{"formula": "triclinic Zn-Ga-Mg compound Zn₂GaMg", "sg": "P-1", "xc": "HSE06", "cell volume per atom [A^3/atom]": 17}
{"formula": "monoclinic V-Cr compound V₃Cr", "sg": "C2/m", "xc": "PBEsol", "cell volume per atom [A^3/atom]": 12}
{"formula": "monoclinic Ga₂SeS", "sg": "Cm", "xc": "HSE06+D3", "cell volume per atom [A^3/atom]": 24}
{"formula": "orthorhombic Fe-Co-Ni compound FeCo₆Ni₅", "sg": "Immm", "xc": "PET-OMat-S (machine-learned potential)", "cell volume per atom [A^3/atom]": 11}
{"formula": "tetragonal lanthanum aluminum oxide (La₄Al₂O)", "sg": "I4/mmm", "xc": "HISS", "cell volume per atom [A^3/atom]": 29}
{"formula": "MgHg2SeTe2", "sg": "Cm", "xc": "r2SCAN", "cell volume per atom [A^3/atom]": 33}
{"formula": "monoclinic Tl₂TiCl₂Br₄", "sg": "C2/m", "xc": "PET-MAD-S 1.6 (machine-learned potential)", "cell volume per atom [A^3/atom]": 30}
{"formula": "RbAlPH", "sg": "P63mc", "xc": "r2SCAN", "cell volume per atom [A^3/atom]": 22}
{"formula": "rhombohedral Ti-Mo compound TiMo₄", "sg": "R-3m", "xc": "r2SCAN", "cell volume per atom [A^3/atom]": 16}
{"formula": "rhombohedral thallium manganese tin chloride (Tl₂MnSnCl₆)", "sg": "R-3", "xc": "MACE-MPA-0 (machine-learned potential)", "remark": "not the ground state", "cell volume per atom [A^3/atom]": 29}
{"formula": "IrPtCo6Ni2", "sg": "Pm", "xc": "r2SCAN+rVV10", "cell volume per atom [A^3/atom]": 12}
{"formula": "orthorhombic Ti-Al compound Ti₄Al₃", "sg": "Cmmm", "xc": "HSE06", "cell volume per atom [A^3/atom]": 16}
{"formula": "tetragonal Ti-Nb-Ga compound TiNb₂Ga₄", "sg": "I4/mmm", "xc": "PBEsol", "cell volume per atom [A^3/atom]": 16}
{"formula": "ZrSe2I2", "sg": "P-1", "xc": "PET-OMat-S+D3(BJ) (machine-learned potential)", "cell volume per atom [A^3/atom]": 31}
{"formula": "orthorhombic cesium rubidium iodide (Cs₂RbI₃)", "sg": "Immm", "xc": "SevenNet-0 (machine-learned potential)", "cell volume per atom [A^3/atom]": 57}
{"formula": "triclinic tin gold fluoride (SnAu₂F₈)", "sg": "P-1", "xc": "rVV10", "cell volume per atom [A^3/atom]": 15}
{"formula": "trigonal scandium uranium cobalt germanide (ScU₃Co₆Ge₂)", "sg": "P3m1", "xc": "SevenNet-0 (machine-learned potential)", "cell volume per atom [A^3/atom]": 15}
{"formula": "LaAl2Si2", "sg": "Fmmm", "xc": "r2SCAN", "cell volume per atom [A^3/atom]": 19}
{"formula": "Ti5Co4Cu", "sg": "P4/mmm", "xc": "r2SCAN", "cell volume per atom [A^3/atom]": 14}
{"formula": "tetragonal potassium sodium vanadium selenide (KNa₂VSe₄)", "sg": "I-42m", "xc": "PBEsol", "cell volume per atom [A^3/atom]": 29}
{"formula": "trigonal Ni-Pt-Bi compound NiPtBi₂", "sg": "P-3m1", "xc": "r2SCAN+rVV10", "cell volume per atom [A^3/atom]": 21}
{"formula": "orthorhombic Co-Ni-Pt compound Co₁₀Ni₃Pt₃", "sg": "Imm2", "xc": "EAM (force field)", "cell volume per atom [A^3/atom]": 12}
{"formula": "monoclinic Ni-Mn-Fe compound Ni₂MnFe", "sg": "C2", "xc": "MEAM (force field)", "cell volume per atom [A^3/atom]": 12}
{"formula": "hexagonal zirconium chromium molybdenum phosphide (ZrCr₃Mo₃P₄)", "sg": "P-6m2", "xc": "SevenNet-l3i5 (machine-learned potential)", "cell volume per atom [A^3/atom]": 14}